{"compound": "hexagonal GaN", "system": "Cd_Ga–Si_Ga, charge +1, spin 1/2, about C1 symmetry, nucleus: N with 3 Ga at 1.95 Å and 1 Cd at 2.27 Å, with the most spin", "method": "r2SCAN on HSE06 geometries", "remark": "in a test radical the isotropic part was over 25% off the all-electron value", "a_iso(¹⁴N) [MHz]": 26.6, "nitrogen-14 anisotropic hyperfine parameter (A∥ − a)/2 [MHz]": 19.4}
{"compound": "wurtzite AlN", "space_group": "P63mc, no. 186", "system": "Mg_Al–Y_Al, charge +1, spin 1, about C1 symmetry, nucleus: N with 2 Al at 1.88 to 1.91 Å, 1 Mg at 2.10 Å and 1 Y at 2.19 Å, with the most spin", "method": "HSE06", "a_iso(¹⁴N) [MHz]": 13.0, "nitrogen-14 anisotropic hyperfine parameter (A∥ − a)/2 [MHz]": 16.5, "¹⁴N quadrupole coupling constant e²qQ/h [MHz]": 4.94, "asymmetry parameter of the electric-field-gradient (EFG) tensor": 0.18, "spin density integrated over the atom's Voronoi cell [electrons]": 0.735, "site-projected net spin of s character (PAW sphere) [electrons]": 0.019}